Simulation summary

Formula  Symmetry  Method  Remark  ω_max(Γ) [1/cm]
Sr6CuN  C2/m, no. 12  r²SCAN  without LO-TO splitting  271